Ta2Co [I4/mcm], -2% biaxial strain in the (110) plane; EAM (force field); energy relative to the unstrained cell: 10.38 meV/atom; mean in-plane stress, positive in tension: -5.427 GPa
trigonal ordered MoSe0.25Te1.75 [P3m1], (0001)-plane biaxial strain: -1.2%; rev-vdW-DF2; energy relative to the unstrained cell: 3.746 meV/atom; mean in-plane stress, positive in tension: -1.941 GPa
triclinic Zr2Mo3WO16 [P1], (001)-plane biaxial strain: +0.5%; PET-OMAD-S (machine-learned potential); energy relative to the unstrained cell: 0.380 meV/atom; mean in-plane stress, positive in tension: 0.909 GPa
Ba4Zr3S10 [I4/mmm], -1.5% uniaxial strain along [110]; PBEsol; energy relative to the unstrained cell: 1.517 meV/atom; uniaxial stress, positive in tension: -1.271 GPa
rammelsbergite (NiAs2) [Pnnm], +2.25% biaxial strain in the (001) plane, other dimensions held; PET-OMat-S (machine-learned potential); energy relative to the unstrained cell: 13.97 meV/atom; mean in-plane stress, positive in tension: 5.539 GPa
orthorhombic BaScAuTe3 [Cmcm], (001)-plane biaxial strain: -0.8%; PBEsol; energy relative to the unstrained cell: 1.176 meV/atom; mean in-plane stress, positive in tension: -0.824 GPa
orthorhombic CaTi2O4 [Cmcm], +3% [100]/[001] shear strain; PET-OMat-S (machine-learned potential); energy relative to the unstrained cell: 2.823 meV/atom; shear stress: 2.675 GPa
tetragonal Ti3MoRu3Co [P4mm], (100)-plane biaxial strain: +1%; HSE06 (remark: doubtful); energy relative to the unstrained cell: 3.971 meV/atom; mean in-plane stress, positive in tension: 4.404 GPa
orthorhombic NbNi2Al8 [Immm], (100)-plane biaxial strain: +4.5%; PBEsol; energy relative to the unstrained cell: 31.86 meV/atom; mean in-plane stress, positive in tension: 7.354 GPa
tetragonal Ta2VO6 [P42/mnm], (100)-plane biaxial strain: +1%; MACE-MPA-0 (machine-learned potential) (remark: not the ground state); energy relative to the unstrained cell: 1.720 meV/atom; mean in-plane stress, positive in tension: 2.327 GPa
monoclinic Bi3SbSe2Te4 [Pm], (010) biaxial strain, ε∥ = +2%, ε⊥ = 0; rev-vdW-DF2; energy relative to the unstrained cell: 5.407 meV/atom; mean in-plane stress, positive in tension: 1.257 GPa
trigonal MgZn2O3 [P3m1], +1.2% axial strain in the [11-20] direction; rigid-ion Morse (force field); energy relative to the unstrained cell: 0.480 meV/atom; uniaxial stress, positive in tension: 1.086 GPa
zinc-blende SiGe [F-43m], -3.6% uniaxial strain along [001], other dimensions held; Tersoff (force field); energy relative to the unstrained cell: 12.65 meV/atom; uniaxial stress, positive in tension: -5.371 GPa
monoclinic OsRuRh8 [P2/m], (100)-plane biaxial strain: -1%; PET-OMAD-S (machine-learned potential); energy relative to the unstrained cell: 5.469 meV/atom; mean in-plane stress, positive in tension: -6.596 GPa
monoclinic Mo3PtS7Te [Pm], +2.4% uniaxial deformation along [100], cell otherwise fixed; GFN1-xTB (tight binding) (remark: doubtful: it relaxed to a cell whose proportions differ from the given one's by over 8%); energy relative to the unstrained cell: 3.666 meV/atom; uniaxial stress, positive in tension: 2.452 GPa
trigonal GaAlPSb [P3m1], +1.12% [0001]/[11-20] shear strain; LDA; energy relative to the unstrained cell: 0.279 meV/atom; shear stress: 0.335 GPa
B20 CoSi [P213], +1.5% biaxial strain in the (110) plane; MACE-MPA-0 (machine-learned potential); energy relative to the unstrained cell: 6.774 meV/atom; mean in-plane stress, positive in tension: 6.534 GPa
cubic Au12Zn3Cu [Im-3m], (001)-plane biaxial strain: -1.2%; PET-OMAD-S (machine-learned potential); energy relative to the unstrained cell: 1.725 meV/atom; mean in-plane stress, positive in tension: -1.522 GPa
triclinic CuWO4, +3% axial strain in the [001] direction; PET-OMAD-S (machine-learned potential); energy relative to the unstrained cell: 2.058 meV/atom; uniaxial stress, positive in tension: 1.798 GPa
ZnTe, +3.6% [110]/[001] shear strain; Stillinger-Weber (force field); energy relative to the unstrained cell: 2.648 meV/atom; shear stress: 0.842 GPa
tetragonal Mn6SiGeC2 [I-42m], (001) biaxial strain, ε∥ = +3%, ε⊥ = 0; SevenNet-l3i5 (machine-learned potential); energy relative to the unstrained cell: 28.20 meV/atom; mean in-plane stress, positive in tension: 12.90 GPa
tetragonal Pt5Ni2 [I4/mmm], +0.5% axial strain in the [110] direction; MEAM (force field); energy relative to the unstrained cell: 0.178 meV/atom; uniaxial stress, positive in tension: 0.820 GPa
MnCoGe [P63/mmc], -2.25% uniaxial strain along [11-20]; MACE-MPA-0 (machine-learned potential); energy relative to the unstrained cell: 4.805 meV/atom; uniaxial stress, positive in tension: -5.378 GPa
LuBiO4 [P21/c], -1% uniaxial strain along [001]; PBEsol; energy relative to the unstrained cell: 0.775 meV/atom; uniaxial stress, positive in tension: -1.921 GPa